Q: What does HSE06 on r2SCAN geometries give for a Ga atom (neighbours O at 1.83, 1.84 and 1.86 Å; nearest metal Ga at 3.06 Å; 1.82 Å from the defect) with the most spin in its sphere at an O vacancy (charge +1; the missing O was bonded to 2 In and 1 Ga; nearest metals Ga at 1.8 Å, In at 2.3 Å, In at 2.4 Å, Ga at 3.2 Å and In at 3.4 Å) in amorphous InGaZnO4 of low density (5.24 g/cm³) (remark: not checked against measurements; a learned potential made the glass; this method's Ga and In couplings were 30 to 70% too small in two measured radicals; the isotropic part lacks core polarization; this form is never the stable one in HSE06)?
A: The isotropic hyperfine parameter for ⁶⁹Ga is 2153 MHz, the principal hyperfine parameter Aii(⁶⁹Ga), smallest by absolute value is 2082 MHz, the intermediate-magnitude principal value of the ⁶⁹Ga hyperfine tensor is 2086 MHz and the ⁶⁹Ga hyperfine coupling Azz (largest-magnitude principal value) is 2290 MHz.